Simulation summary

compound  case  theory  remark  result
slab model of the monoclinic Hf$_{0.5}$Zr$_{0.5}$O$_2$ (100) surface (P21/c, free-standing, 6 cation layers)  Hf and Zr in alternate planes, with 1 × (3 O replaced by 2 N) on each face per 27 Å² cell  one-shot HSE06 on r2SCAN+rVV10 orbitals and geometries  this method missed its lab check; the k-mesh can miss a band edge  ionisation energy from the bulk band edge (mean of both faces) 6.68 eV
unsupported 8-cation-layer HfO$_2$ (100) slab cleaved from the tetragonal P42/nmc phase  indexed on a 3.6 × 3.6 × 5.2 Å cell, with 1 H2O taken up on each face per 37 Å² cell  one-shot HSE06 on r2SCAN+rVV10 orbitals and geometries  not checked against measurements; it may have no barrier to the lower form; sensitive to the arrangement of H; only metastable; the k-mesh can miss a band edge  ionisation energy I measured to the upper of the slab's two vacuum levels 8.43 eV; ionization potential (IP) at the face with the lower vacuum level 7.32 eV; E$_{vac}$ − E$_{CBM}$ at the surface with the higher vacuum level 2.56 eV; EA (lower-vacuum-level face) 1.46 eV; theoretical energy band gap (counting any surface states) 5.86 eV
polar o-phase (Pca21) ZrO$_2$ (001) film with 6 layers of metal ions and vacuum on both sides  polar axis c, with 2 H2O taken up on each face and 1 × (H⁺ taken off on the positive face and H⁺ added on the negative face) per 27 Å² cell  one-shot HSE06 on r2SCAN+rVV10 orbitals and geometries  this method missed its lab check; sensitive to the arrangement of H; the k-mesh can miss a band edge  E$_{vac}$ − E$_{VBM}$(bulk) at the positive polar surface 6.79 eV; IE from the bulk valence band edge (P⁻ face) 6.27 eV